Relaxed structures from a DFT study of an adatom of Sc on free-standing monolayer 2H-MoSe2

They can include metastable forms and reference structures, such as a clean host or a free molecule. Learned potentials proposed many of the starting structures, and made any amorphous part.

A slab (Mo36ScSe72, charge +2, net moment 1 μB), relaxed in r2SCAN+rVV10:
109
Lattice="19.822 0 0 -9.911 17.1663 0 0 0 19" pbc="T T F"
Se 3.307 1.91 7
Se 6.606 1.913 6.975
Se 9.911 1.912 6.962
Se 13.216 1.913 6.975
Se 16.515 1.91 7
Se -1.655 4.756 6.994
Se 1.656 4.756 6.994
Se 4.959 4.765 6.977
Se 8.261 4.77 6.962
Se 11.562 4.77 6.962
Se 14.864 4.765 6.977
Se -3.306 7.624 6.968
Se 0 7.617 6.974
Se 3.307 7.624 6.968
Se 6.611 7.628 6.965
Se 9.911 7.629 6.964
Se 13.211 7.628 6.965
Se -4.961 10.489 6.969
Se -1.655 10.488 6.963
Se 1.655 10.488 6.963
Se 4.962 10.489 6.968
Se 8.265 10.49 6.98
Se 11.557 10.49 6.98
Se -6.622 13.352 6.996
Se -3.315 13.357 6.972
Se 0 13.354 6.962
Se 3.315 13.357 6.972
Se 6.623 13.352 6.996
Se 9.911 13.35 7.011
Se -4.964 16.223 6.992
Se -1.654 16.217 6.964
Se 1.654 16.217 6.964
Se 4.964 16.223 6.992
Se 0 1.894 7.05
Se -8.266 16.215 7.051
Se 8.267 16.215 7.051
Mo 6.617 0.005 8.635
Mo 9.911 0.004 8.622
Mo 13.205 0.006 8.635
Mo 8.264 2.866 8.625
Mo 11.559 2.866 8.625
Mo 0 5.716 8.646
Mo 3.312 5.725 8.638
Mo 6.614 5.723 8.627
Mo 9.911 5.722 8.622
Mo 13.209 5.723 8.627
Mo 16.51 5.725 8.638
Mo -1.654 8.581 8.625
Mo 1.654 8.581 8.625
Mo 4.959 8.58 8.625
Mo 8.261 8.577 8.629
Mo 11.561 8.577 8.629
Mo 14.863 8.58 8.625
Mo -3.306 11.443 8.625
Mo 0 11.444 8.619
Mo 3.307 11.443 8.625
Mo 6.608 11.434 8.64
Mo 13.214 11.434 8.64
Mo -4.961 14.307 8.644
Mo -1.652 14.308 8.623
Mo 1.653 14.308 8.623
Mo 4.961 14.307 8.645
Mo 3.323 0.024 8.675
Mo 16.499 0.024 8.675
Mo 1.68 2.864 8.677
Mo 4.965 2.866 8.65
Mo 14.857 2.866 8.65
Mo 18.142 2.864 8.677
Mo 9.911 11.432 8.655
Mo 8.263 14.279 8.684
Mo 11.56 14.279 8.684
Mo -9.911 17.163 8.717
Se 3.339 1.928 10.332
Se 6.631 1.913 10.295
Se 9.911 1.909 10.283
Se 13.192 1.913 10.295
Se 16.483 1.929 10.333
Se 0 1.967 10.345
Se -1.669 4.799 10.309
Se 1.669 4.799 10.309
Se 4.972 4.784 10.296
Se 8.266 4.771 10.285
Se 11.557 4.771 10.285
Se 14.85 4.784 10.296
Se -3.308 7.639 10.288
Se 0 7.639 10.288
Se 3.308 7.639 10.288
Se 6.609 7.627 10.286
Se 9.911 7.621 10.286
Se 13.213 7.627 10.286
Se -4.947 10.48 10.288
Se -1.65 10.491 10.28
Se 1.65 10.491 10.28
Se 4.947 10.48 10.288
Se 8.253 10.466 10.3
Se 11.57 10.466 10.3
Se -6.582 13.318 10.313
Se -3.294 13.347 10.287
Se 3.295 13.347 10.287
Se 6.583 13.318 10.313
Se 9.911 13.309 10.336
Se 0 13.35 10.278
Se -8.193 16.181 10.343
Se -4.916 16.212 10.306
Se -1.639 16.211 10.285
Se 1.64 16.211 10.285
Se 4.917 16.212 10.306
Se 8.193 16.181 10.343
Sc 0.001 0.011 12.038

A slab (Mo36ScSe72, net moment 3 μB), relaxed in r2SCAN+rVV10:
109
Lattice="19.822 0 0 -9.911 17.1663 0 0 0 19" pbc="T T F"
Se 3.306 1.908 6.94
Se 6.605 1.908 6.935
Se 9.912 1.907 6.928
Se 13.218 1.908 6.935
Se 16.517 1.908 6.94
Se -1.651 4.765 6.943
Se 1.652 4.765 6.943
Se 4.955 4.766 6.935
Se 8.259 4.768 6.927
Se 11.563 4.768 6.927
Se 14.868 4.765 6.935
Se -3.302 7.629 6.931
Se 0.001 7.624 6.936
Se 3.304 7.629 6.931
Se 6.608 7.629 6.928
Se 9.911 7.63 6.927
Se 13.215 7.629 6.928
Se -4.955 10.491 6.931
Se -1.651 10.49 6.931
Se 1.653 10.49 6.931
Se 4.956 10.491 6.931
Se 8.262 10.492 6.935
Se 11.561 10.492 6.935
Se 9.911 13.35 6.941
Se -6.61 13.353 6.943
Se -3.308 13.354 6.936
Se 0.001 13.351 6.931
Se 3.309 13.354 6.936
Se 6.611 13.353 6.944
Se -4.958 16.214 6.943
Se -1.652 16.212 6.931
Se 1.653 16.212 6.931
Se 4.959 16.214 6.943
Se 0.001 1.895 6.981
Se -8.269 16.218 6.981
Se 8.27 16.218 6.981
Mo 0 0 8.648
Mo 3.321 0.018 8.61
Mo 6.614 0.001 8.592
Mo 9.912 0.001 8.587
Mo 13.209 0.001 8.593
Mo 16.502 0.017 8.61
Mo 1.676 2.866 8.61
Mo 4.958 2.862 8.598
Mo 8.262 2.863 8.586
Mo 11.561 2.863 8.586
Mo 14.865 2.862 8.598
Mo 18.147 2.866 8.611
Mo -3.307 5.726 8.593
Mo 0 5.722 8.601
Mo 3.308 5.726 8.593
Mo 6.611 5.723 8.586
Mo 9.911 5.722 8.583
Mo 13.212 5.723 8.586
Mo -4.956 8.582 8.587
Mo -1.651 8.584 8.589
Mo 1.653 8.584 8.59
Mo 4.957 8.582 8.587
Mo 8.26 8.58 8.586
Mo 11.563 8.58 8.586
Mo -6.605 11.439 8.592
Mo -3.302 11.443 8.589
Mo 0.001 11.444 8.588
Mo 3.303 11.443 8.59
Mo 6.606 11.439 8.593
Mo 9.912 11.442 8.598
Mo -4.955 14.305 8.6
Mo -1.65 14.304 8.589
Mo 1.651 14.305 8.59
Mo 4.956 14.305 8.601
Mo 8.267 14.282 8.611
Mo 11.557 14.282 8.61
Se 6.617 1.91 10.249
Se 9.911 1.909 10.244
Se 13.206 1.91 10.249
Se 4.963 4.775 10.249
Se 8.262 4.77 10.243
Se 11.56 4.77 10.243
Se 14.86 4.774 10.249
Se -3.306 7.634 10.247
Se 0 7.635 10.25
Se 3.307 7.634 10.247
Se 6.609 7.628 10.244
Se 9.912 7.626 10.243
Se 13.214 7.628 10.244
Se -4.952 10.486 10.246
Se -1.65 10.491 10.247
Se 1.651 10.491 10.247
Se 4.953 10.486 10.247
Se 8.258 10.481 10.249
Se 11.566 10.481 10.249
Se -3.298 13.348 10.249
Se 0 13.35 10.247
Se 3.299 13.348 10.25
Se -1.646 16.212 10.246
Se 1.647 16.212 10.247
Se 0.001 1.949 10.306
Se 3.321 1.917 10.278
Se 16.502 1.916 10.278
Se -1.662 4.786 10.26
Se 1.663 4.786 10.26
Se -6.596 13.333 10.259
Se 6.598 13.333 10.26
Se 9.912 13.333 10.278
Se -8.221 16.191 10.303
Se -4.934 16.212 10.259
Se 4.935 16.213 10.26
Se 8.223 16.192 10.303
Sc -9.909 17.164 12.073

A slab (Mo36ScSe72, net moment 1 μB), relaxed in r2SCAN+rVV10:
109
Lattice="19.822 0 0 -9.911 17.1663 0 0 0 19" pbc="T T F"
Se 8.263 4.763 7.142
Se 6.607 7.629 7.139
Se 9.917 7.629 7.142
Se 3.301 1.902 7.198
Se 6.607 1.9 7.161
Se 9.918 1.899 7.162
Se 13.23 1.899 7.206
Se 1.644 4.765 7.198
Se 4.954 4.766 7.15
Se 11.572 4.763 7.159
Se 14.881 4.759 7.205
Se -3.298 7.615 7.187
Se -0.007 7.612 7.185
Se 3.298 7.63 7.155
Se 13.225 7.627 7.162
Se -4.955 10.493 7.169
Se -1.654 10.486 7.173
Se 1.649 10.492 7.165
Se 4.952 10.496 7.155
Se 8.261 10.493 7.15
Se 11.569 10.495 7.161
Se -6.622 13.368 7.185
Se -3.312 13.356 7.176
Se 0.003 13.355 7.173
Se 3.315 13.367 7.185
Se 6.607 13.361 7.198
Se 9.915 13.357 7.197
Se -4.978 16.217 7.185
Se -1.654 16.21 7.17
Se 1.667 16.215 7.187
Se 0.008 1.916 7.289
Se 16.544 1.892 7.332
Se -1.655 4.707 7.274
Se 5.005 16.245 7.273
Se 8.255 16.205 7.293
Se -8.334 16.255 7.287
Mo 4.973 2.871 8.826
Mo 8.262 2.861 8.808
Mo 11.552 2.864 8.83
Mo 3.32 5.733 8.822
Mo 6.613 5.723 8.798
Mo 9.91 5.723 8.801
Mo 13.207 5.73 8.83
Mo -4.953 8.588 8.829
Mo -1.651 8.585 8.84
Mo 1.653 8.585 8.823
Mo 4.957 8.582 8.802
Mo 8.261 8.578 8.798
Mo 11.564 8.58 8.808
Mo -6.605 11.447 8.829
Mo -3.305 11.445 8.828
Mo -0.001 11.445 8.826
Mo 3.303 11.442 8.823
Mo 6.606 11.425 8.822
Mo 9.911 11.424 8.825
Mo -4.96 14.308 8.841
Mo -1.653 14.306 8.828
Mo 1.65 14.304 8.84
Mo -3.305 17.163 8.829
Mo -0.003 17.162 8.83
Mo 3.321 0.012 8.871
Mo 13.195 0.001 8.877
Mo 1.708 2.889 8.882
Mo 14.819 2.889 8.891
Mo 0.009 5.733 8.872
Mo 16.506 5.739 8.876
Mo 8.264 14.242 8.882
Mo 4.95 14.292 8.873
Mo 11.561 14.283 8.871
Mo 19.73 0.058 8.954
Mo -1.607 2.828 8.976
Mo 6.652 17.145 8.978
Se 3.376 1.919 10.518
Se 6.626 1.913 10.476
Se 9.895 1.911 10.479
Se 13.151 1.914 10.524
Se -1.649 4.81 10.548
Se 1.698 4.825 10.515
Se 4.981 4.784 10.474
Se 8.26 4.773 10.458
Se 11.542 4.78 10.477
Se 14.829 4.82 10.524
Se 3.318 7.642 10.472
Se 6.612 7.627 10.455
Se 9.908 7.626 10.458
Se 13.204 7.642 10.478
Se -3.308 7.66 10.51
Se 0.009 7.655 10.504
Se -4.956 10.494 10.486
Se -1.652 10.498 10.487
Se 1.652 10.49 10.48
Se 4.952 10.471 10.472
Se 8.258 10.461 10.474
Se 11.568 10.471 10.476
Se -6.593 13.338 10.509
Se -3.301 13.35 10.488
Se -0.007 13.347 10.488
Se 3.285 13.33 10.504
Se 6.582 13.283 10.515
Se 9.937 13.283 10.518
Se -8.262 16.214 10.521
Se -4.938 16.207 10.509
Se -1.655 16.211 10.486
Se 1.622 16.201 10.511
Se 4.918 16.188 10.55
Se 16.348 2.004 10.715
Se 0.194 2.058 10.728
Se 8.223 15.971 10.728
Sc 18.204 0.934 11.861

A slab (Mo36ScSe72, net moment 3 μB), relaxed in r2SCAN+rVV10:
109
Lattice="19.822 0 0 -9.911 17.1663 0 0 0 19" pbc="T T F"
Se 9.912 1.907 7.035
Se 8.259 4.767 7.034
Se 11.564 4.767 7.034
Se -3.301 7.626 7.039
Se 0.001 7.616 7.047
Se 3.303 7.626 7.038
Se 6.609 7.628 7.035
Se 9.912 7.63 7.034
Se 13.215 7.628 7.035
Se -4.957 10.493 7.039
Se -1.652 10.489 7.036
Se 1.654 10.489 7.036
Se 4.959 10.493 7.039
Se -3.314 13.357 7.047
Se 0.001 13.352 7.036
Se 3.315 13.357 7.047
Se -1.654 16.212 7.038
Se 1.656 16.212 7.038
Se 3.304 1.906 7.08
Se 6.602 1.909 7.051
Se 13.221 1.909 7.051
Se 16.519 1.906 7.08
Se -1.649 4.746 7.076
Se 1.651 4.746 7.076
Se 4.955 4.762 7.051
Se 14.869 4.762 7.051
Se 8.264 10.494 7.051
Se 11.559 10.494 7.051
Se -6.625 13.363 7.076
Se 6.627 13.363 7.076
Se 9.912 13.351 7.081
Se -4.975 16.222 7.076
Se 4.976 16.222 7.076
Se 0.001 1.863 7.184
Se -8.298 16.234 7.184
Se 8.3 16.234 7.185
Mo 6.62 0 8.708
Mo 9.912 -0.001 8.693
Mo 13.203 0 8.708
Mo 4.963 2.865 8.725
Mo 8.265 2.863 8.695
Mo 11.559 2.863 8.695
Mo 14.86 2.865 8.725
Mo -3.31 5.731 8.708
Mo 0.001 5.724 8.725
Mo 3.312 5.731 8.708
Mo 6.613 5.724 8.695
Mo 9.912 5.721 8.69
Mo 13.211 5.724 8.695
Mo -4.955 8.582 8.693
Mo -1.651 8.584 8.696
Mo 1.653 8.584 8.696
Mo 4.956 8.582 8.693
Mo 8.26 8.577 8.695
Mo 11.563 8.577 8.695
Mo -6.601 11.432 8.708
Mo -3.302 11.443 8.696
Mo 0.001 11.444 8.692
Mo 3.303 11.443 8.696
Mo 6.603 11.433 8.708
Mo 9.912 11.435 8.725
Mo -4.953 14.303 8.724
Mo -1.65 14.304 8.696
Mo 1.651 14.304 8.696
Mo 4.955 14.303 8.725
Mo 3.333 0.041 8.758
Mo 16.491 0.041 8.758
Mo 1.702 2.864 8.758
Mo 18.121 2.864 8.758
Mo 8.281 14.259 8.758
Mo 11.542 14.259 8.758
Mo 0.001 0.002 8.899
Se 3.345 1.931 10.428
Se 6.63 1.911 10.365
Se 9.912 1.907 10.351
Se 13.193 1.911 10.365
Se 16.478 1.93 10.428
Se -1.672 4.805 10.382
Se 1.674 4.805 10.382
Se 4.971 4.785 10.365
Se 8.265 4.771 10.35
Se 11.559 4.771 10.351
Se 14.853 4.785 10.365
Se -3.306 7.641 10.357
Se 0.001 7.644 10.362
Se 3.308 7.641 10.357
Se 6.608 7.628 10.351
Se 9.912 7.623 10.351
Se 13.215 7.628 10.351
Se -4.945 10.481 10.357
Se -1.648 10.491 10.352
Se 1.65 10.491 10.352
Se 4.947 10.481 10.357
Se 8.252 10.468 10.365
Se 11.571 10.468 10.365
Se -6.584 13.314 10.383
Se -3.29 13.344 10.362
Se 0.001 13.348 10.351
Se 3.292 13.344 10.362
Se 6.586 13.314 10.383
Se 9.912 13.303 10.428
Se -4.911 16.212 10.382
Se -1.638 16.209 10.357
Se 1.64 16.209 10.357
Se 4.913 16.212 10.382
Se 0.001 2.071 10.547
Se -8.117 16.131 10.54
Se 8.118 16.131 10.54
Sc 0.001 0.001 11.966

A slab (Mo36ScSe72, net moment 3 μB), relaxed in r2SCAN+rVV10:
109
Lattice="19.822 0 0 -9.911 17.1663 0 0 0 19" pbc="T T F"
Se 3.299 1.896 7.123
Se 6.606 1.897 7.085
Se 9.913 1.897 7.085
Se 13.22 1.896 7.123
Se 1.641 4.769 7.123
Se 4.95 4.764 7.079
Se 8.26 4.764 7.065
Se 11.569 4.764 7.079
Se 14.878 4.769 7.123
Se -3.294 7.609 7.123
Se -0.009 7.609 7.123
Se 3.295 7.632 7.086
Se 6.604 7.631 7.065
Se 9.915 7.631 7.065
Se 13.224 7.632 7.086
Se -4.951 10.492 7.1
Se -1.652 10.484 7.109
Se 1.648 10.492 7.1
Se 4.949 10.497 7.086
Se 8.26 10.497 7.08
Se 11.57 10.497 7.086
Se -6.62 13.369 7.123
Se -3.308 13.354 7.108
Se 0.005 13.354 7.108
Se 3.317 13.369 7.123
Se 6.601 13.36 7.123
Se 9.918 13.36 7.123
Se -4.977 16.215 7.123
Se -1.652 16.207 7.1
Se 1.674 16.215 7.123
Se -1.651 4.705 7.214
Se -8.313 16.243 7.214
Se 5.01 16.243 7.214
Se -0.021 1.894 7.257
Se 16.54 1.895 7.257
Se 8.259 16.237 7.257
Mo 8.259 2.862 8.732
Mo 6.612 5.724 8.723
Mo 9.908 5.724 8.723
Mo 4.957 8.582 8.732
Mo 8.26 8.578 8.723
Mo 11.562 8.582 8.732
Mo 3.314 0.006 8.811
Mo 6.61 -0.001 8.758
Mo 9.909 -0.001 8.758
Mo 13.205 0.006 8.81
Mo 1.707 2.893 8.793
Mo 4.972 2.865 8.751
Mo 11.547 2.865 8.751
Mo 14.811 2.893 8.793
Mo 0.012 5.727 8.81
Mo 3.316 5.733 8.751
Mo 13.203 5.733 8.751
Mo 16.507 5.727 8.81
Mo -4.956 8.585 8.758
Mo -1.651 8.585 8.776
Mo 1.653 8.585 8.758
Mo -6.606 11.442 8.758
Mo -3.303 11.444 8.762
Mo 0 11.444 8.762
Mo 3.303 11.442 8.758
Mo 6.604 11.427 8.751
Mo 9.915 11.427 8.751
Mo 8.259 14.241 8.794
Mo -4.953 14.304 8.776
Mo -1.652 14.304 8.762
Mo 1.65 14.304 8.776
Mo 4.957 14.292 8.81
Mo 11.562 14.292 8.811
Mo 16.534 0.009 8.938
Mo 19.807 0.009 8.938
Mo 18.171 2.841 8.938
Se 3.369 1.927 10.448
Se 6.625 1.915 10.404
Se 9.894 1.915 10.404
Se 13.15 1.927 10.448
Se 1.702 4.814 10.448
Se 4.98 4.782 10.397
Se 8.26 4.775 10.382
Se 11.539 4.782 10.397
Se 14.817 4.814 10.448
Se 3.32 7.64 10.404
Se 6.614 7.625 10.382
Se 9.905 7.625 10.382
Se 13.199 7.64 10.404
Se -3.313 7.654 10.439
Se 0.01 7.654 10.439
Se -4.957 10.489 10.416
Se -1.651 10.498 10.424
Se 1.654 10.489 10.416
Se 4.954 10.471 10.404
Se 8.26 10.462 10.397
Se 11.565 10.471 10.404
Se -6.59 13.33 10.439
Se -3.297 13.347 10.424
Se -0.006 13.347 10.424
Se 3.287 13.33 10.439
Se 6.593 13.284 10.448
Se 9.926 13.284 10.448
Se -4.928 16.208 10.439
Se -1.652 16.214 10.416
Se 1.625 16.208 10.438
Se -1.651 4.827 10.502
Se -8.207 16.182 10.503
Se 4.904 16.182 10.502
Se 0.165 2.001 10.63
Se 16.354 2.002 10.629
Se 8.259 16.023 10.628
Sc 18.17 0.953 11.935

A slab (Mo36ScSe72, charge +1, net moment 2 μB), relaxed in r2SCAN+rVV10:
109
Lattice="19.822 0 0 -9.911 17.1663 0 0 0 19" pbc="T T F"
Se 0.001 1.909 7.008
Se 3.308 1.909 6.979
Se 6.607 1.91 6.971
Se 9.912 1.91 6.964
Se 13.216 1.91 6.971
Se 16.515 1.909 6.978
Se -1.654 4.77 6.975
Se 1.656 4.769 6.976
Se 4.958 4.766 6.971
Se 8.26 4.769 6.963
Se 11.563 4.769 6.963
Se 14.866 4.766 6.971
Se -3.304 7.629 6.965
Se 0.001 7.624 6.969
Se 3.306 7.629 6.965
Se 6.61 7.628 6.964
Se 9.912 7.629 6.963
Se 13.213 7.628 6.964
Se -4.956 10.489 6.965
Se -1.652 10.49 6.963
Se 1.654 10.49 6.963
Se 4.958 10.489 6.965
Se 8.263 10.49 6.971
Se 11.561 10.49 6.971
Se -6.607 13.348 6.976
Se 6.609 13.348 6.976
Se 9.912 13.347 6.979
Se -3.307 13.354 6.969
Se 0.001 13.352 6.963
Se 3.309 13.354 6.969
Se -8.256 16.211 7.008
Se -4.952 16.214 6.975
Se -1.651 16.214 6.965
Se 1.652 16.214 6.965
Se 4.953 16.214 6.975
Se 8.258 16.211 7.008
Mo 3.325 0.011 8.647
Mo 6.615 0.002 8.629
Mo 9.912 0.002 8.622
Mo 13.209 0.002 8.628
Mo 16.498 0.011 8.646
Mo 1.672 2.873 8.647
Mo 4.96 2.863 8.637
Mo 8.262 2.864 8.624
Mo 11.561 2.864 8.624
Mo 14.863 2.863 8.637
Mo 18.151 2.873 8.647
Mo -3.308 5.727 8.629
Mo 0.001 5.721 8.633
Mo 3.309 5.727 8.629
Mo 6.612 5.722 8.624
Mo 9.912 5.722 8.621
Mo 13.212 5.722 8.624
Mo -4.957 8.582 8.622
Mo -1.653 8.583 8.623
Mo 1.654 8.583 8.623
Mo 4.958 8.582 8.623
Mo 8.261 8.58 8.624
Mo 11.562 8.58 8.624
Mo -6.605 11.437 8.629
Mo -3.303 11.442 8.623
Mo 0.001 11.444 8.621
Mo 3.305 11.442 8.623
Mo 6.607 11.437 8.629
Mo 9.912 11.439 8.637
Mo -4.956 14.306 8.633
Mo -1.65 14.306 8.623
Mo 1.651 14.306 8.623
Mo 4.957 14.306 8.633
Mo 8.259 14.282 8.647
Mo 11.565 14.281 8.647
Mo 0.001 0 8.654
Se 0 1.948 10.31
Se 3.319 1.916 10.305
Se 6.62 1.91 10.287
Se 9.912 1.909 10.281
Se 13.203 1.91 10.287
Se 16.504 1.916 10.305
Se -1.663 4.791 10.295
Se 1.664 4.791 10.295
Se 4.965 4.777 10.287
Se 8.263 4.77 10.282
Se 11.56 4.77 10.281
Se 14.859 4.777 10.287
Se -3.306 7.636 10.283
Se 0.001 7.636 10.283
Se 3.308 7.636 10.283
Se 6.61 7.628 10.281
Se 9.912 7.625 10.282
Se 13.214 7.628 10.281
Se -4.95 10.484 10.283
Se -1.649 10.491 10.28
Se 1.651 10.491 10.28
Se 4.952 10.484 10.283
Se 8.257 10.479 10.287
Se 11.567 10.479 10.287
Se -6.592 13.33 10.295
Se -3.297 13.348 10.283
Se 0.001 13.35 10.28
Se 3.299 13.348 10.282
Se 6.594 13.33 10.295
Se 9.912 13.334 10.305
Se -8.223 16.192 10.309
Se -4.929 16.211 10.295
Se -1.643 16.212 10.282
Se 1.645 16.212 10.282
Se 4.931 16.211 10.294
Se 8.224 16.192 10.309
Sc 0 -0.001 12.037

A slab (Mo36ScSe72, charge +1, net moment 2 μB), relaxed in r2SCAN+rVV10:
109
Lattice="19.822 0 0 -9.911 17.1663 0 0 0 19" pbc="T T F"
Se 6.606 1.901 7.126
Se 9.915 1.901 7.127
Se 4.951 4.766 7.123
Se 8.26 4.765 7.107
Se 11.568 4.765 7.124
Se 3.298 7.63 7.127
Se 6.605 7.631 7.107
Se 9.914 7.63 7.108
Se 13.221 7.63 7.127
Se -4.954 10.491 7.137
Se -1.651 10.484 7.142
Se 1.651 10.491 7.136
Se 4.952 10.496 7.127
Se 8.259 10.495 7.124
Se 11.567 10.495 7.127
Se -3.309 13.355 7.142
Se 0.007 13.355 7.143
Se -1.651 16.211 7.136
Se 3.299 1.901 7.171
Se 13.221 1.901 7.172
Se -1.652 4.714 7.247
Se 1.644 4.766 7.171
Se 14.875 4.766 7.172
Se -3.298 7.61 7.16
Se -0.005 7.61 7.16
Se -6.621 13.366 7.16
Se 3.318 13.366 7.16
Se 6.606 13.36 7.173
Se 9.913 13.36 7.173
Se -8.305 16.239 7.246
Se -4.975 16.217 7.16
Se 1.672 16.217 7.16
Se 5.003 16.239 7.249
Se -0.011 1.901 7.301
Se 16.531 1.901 7.302
Se 8.26 16.226 7.3
Mo 6.61 0.001 8.797
Mo 9.909 0.001 8.797
Mo 4.973 2.867 8.796
Mo 8.26 2.863 8.775
Mo 11.547 2.867 8.797
Mo 3.318 5.733 8.797
Mo 6.612 5.724 8.767
Mo 9.907 5.724 8.767
Mo 13.201 5.734 8.797
Mo -4.958 8.584 8.797
Mo -1.652 8.583 8.812
Mo 1.655 8.584 8.797
Mo 4.958 8.581 8.775
Mo 8.259 8.578 8.768
Mo 11.561 8.582 8.775
Mo -6.607 11.441 8.797
Mo -3.304 11.444 8.797
Mo 0.001 11.444 8.797
Mo 3.304 11.441 8.797
Mo 6.605 11.426 8.798
Mo 9.914 11.426 8.797
Mo -4.955 14.305 8.811
Mo -1.652 14.306 8.797
Mo 1.653 14.305 8.812
Mo 3.315 0.004 8.85
Mo 13.203 0.004 8.851
Mo 1.709 2.893 8.855
Mo 14.811 2.892 8.856
Mo 0.01 5.73 8.851
Mo 16.51 5.73 8.851
Mo 8.259 14.242 8.858
Mo 4.953 14.292 8.851
Mo 11.566 14.293 8.851
Mo 16.528 0.004 8.965
Mo 19.815 0.003 8.964
Mo 18.171 2.853 8.966
Se 6.628 1.914 10.447
Se 9.891 1.914 10.447
Se 4.982 4.783 10.444
Se 8.259 4.774 10.426
Se 11.537 4.783 10.445
Se 3.32 7.643 10.447
Se 6.613 7.626 10.426
Se 9.906 7.626 10.426
Se 13.198 7.643 10.447
Se 4.952 10.469 10.447
Se 8.259 10.46 10.445
Se 11.567 10.469 10.447
Se 3.378 1.921 10.493
Se 13.142 1.921 10.495
Se -1.651 4.83 10.538
Se 1.701 4.824 10.494
Se 14.818 4.824 10.494
Se -3.313 7.658 10.479
Se 0.01 7.658 10.478
Se -4.956 10.49 10.454
Se -1.652 10.498 10.458
Se 1.652 10.49 10.454
Se -6.586 13.329 10.478
Se -3.297 13.348 10.458
Se -0.006 13.348 10.458
Se 3.284 13.329 10.479
Se 6.583 13.281 10.495
Se 9.936 13.281 10.494
Se -8.206 16.182 10.538
Se -4.926 16.206 10.478
Se -1.652 16.213 10.454
Se 1.623 16.206 10.479
Se 4.904 16.182 10.537
Se 0.175 2.007 10.64
Se 16.346 2.007 10.641
Se 8.26 16.012 10.641
Sc 18.173 0.955 11.893

A slab (Mo36ScSe72, charge +1), relaxed in r2SCAN+rVV10:
109
Lattice="19.822 0 0 -9.911 17.1663 0 0 0 19" pbc="T T F"
Se 6.616 1.903 7.137
Se 9.919 1.905 7.14
Se 4.964 4.772 7.129
Se 8.268 4.77 7.129
Se 11.571 4.769 7.149
Se 3.305 7.637 7.137
Se 6.614 7.635 7.128
Se 9.919 7.633 7.137
Se 1.648 10.488 7.147
Se 4.958 10.497 7.139
Se 8.265 10.496 7.149
Se -1.655 16.21 7.147
Se 3.315 1.899 7.167
Se 13.234 1.911 7.188
Se 1.651 4.781 7.166
Se 14.873 4.761 7.193
Se -3.301 7.607 7.177
Se -0.008 7.608 7.169
Se 13.221 7.628 7.158
Se -4.958 10.488 7.161
Se -1.656 10.48 7.159
Se 11.566 10.495 7.158
Se -6.624 13.363 7.177
Se -3.315 13.352 7.159
Se -0.001 13.35 7.151
Se 3.312 13.358 7.162
Se 6.621 13.364 7.187
Se 9.909 13.359 7.192
Se -4.978 16.215 7.169
Se 1.662 16.215 7.163
Se 4.981 16.226 7.218
Se 0.019 1.918 7.258
Se 16.535 1.896 7.298
Se -1.657 4.697 7.261
Se -8.323 16.243 7.262
Se 8.258 16.23 7.297
Mo 6.608 0.001 8.807
Mo 9.907 0.002 8.806
Mo 1.723 2.901 8.84
Mo 4.981 2.873 8.8
Mo 8.266 2.864 8.791
Mo 11.55 2.865 8.814
Mo 3.327 5.737 8.8
Mo 6.617 5.726 8.785
Mo 9.911 5.725 8.795
Mo 13.205 5.728 8.826
Mo -4.954 8.583 8.823
Mo -1.651 8.577 8.827
Mo 1.654 8.582 8.807
Mo 4.962 8.586 8.79
Mo 8.263 8.58 8.795
Mo 11.562 8.582 8.807
Mo -6.606 11.444 8.823
Mo -3.306 11.442 8.816
Mo -0.001 11.442 8.808
Mo 3.304 11.438 8.805
Mo 6.605 11.43 8.813
Mo 9.912 11.431 8.825
Mo -4.96 14.308 8.827
Mo -1.654 14.304 8.808
Mo 1.648 14.302 8.815
Mo 4.947 14.297 8.849
Mo 3.294 17.162 8.849
Mo 3.314 0.01 8.854
Mo -0.04 0.069 8.945
Mo -1.61 2.792 8.945
Mo 14.831 2.892 8.88
Mo 0.015 5.724 8.854
Mo 16.501 5.724 8.862
Mo 8.268 14.257 8.879
Mo 11.556 14.287 8.861
Mo 6.568 17.141 8.95
Se 8.26 4.772 10.447
Se 6.611 7.627 10.447
Se 3.383 1.928 10.49
Se 6.628 1.915 10.456
Se 9.894 1.909 10.462
Se 13.151 1.911 10.501
Se -1.647 4.784 10.524
Se 1.71 4.826 10.49
Se 4.983 4.784 10.454
Se 11.54 4.776 10.47
Se 14.828 4.817 10.519
Se -3.305 7.649 10.499
Se 0.011 7.646 10.487
Se 3.322 7.642 10.456
Se 9.906 7.626 10.457
Se 13.203 7.641 10.476
Se -4.953 10.491 10.479
Se -1.649 10.494 10.473
Se 1.652 10.487 10.463
Se 4.95 10.474 10.462
Se 8.255 10.465 10.469
Se 11.568 10.473 10.475
Se -6.591 13.339 10.498
Se -0.006 13.347 10.468
Se 3.281 13.327 10.48
Se 6.58 13.293 10.5
Se 9.935 13.292 10.518
Se -3.299 13.351 10.473
Se -8.245 16.208 10.523
Se -4.935 16.212 10.487
Se -1.654 16.213 10.464
Se 1.62 16.203 10.481
Se 4.881 16.168 10.539
Se 16.347 1.92 10.647
Se 8.184 16.054 10.647
Se 0.243 2.048 10.673
Sc 18.283 1.015 11.872
